Computed values

crystal & symmetry & functional & result \\
\hline
AgGa$_2$Zr$_2$ & C2/m, No. 12 & r²SCAN & mean Bader atomic volume of zirconium 16.7 Å3; mean Bader atomic volume of silver 20.7 Å3; mean Bader atomic volume of gallium 19.9 Å3 \\
BaRuSb$_2$ & Cmcm, No. 63 & r²SCAN+rVV10 & mean Bader atomic volume of barium 26.7 Å3; mean Bader atomic volume of ruthenium 21.9 Å3; mean Bader atomic volume of antimony 29.9 Å3 \\
SnVO2 & C2/m & r²SCAN+U & mean Bader atomic volume of tin 21.1 Å3; mean Bader atomic volume of vanadium 8.2 Å3; mean Bader atomic volume of oxygen 12.6 Å3 \\
TbMgSn & I4/mmm & r²SCAN & mean Bader atomic volume of terbium 20.6 Å3; mean Bader atomic volume of magnesium 11.0 Å3; mean Bader atomic volume of tin 45.3 Å3 \\